Calculated properties

the F-43m SiGe host with aluminum incorporated at 3.7% of the germanium lattice positions (8.7×10²⁰ cm⁻³) (ordered alloy, periodic array of neutral dopants, at the undoped r2SCAN lattice, no spin-orbit coupling) was studied in r2SCAN meta-GGA (remark: the same calculation in HSE06 missed its lab check), where its theoretical doping-induced band gap change between the host-like band edges equals -0.060 eV.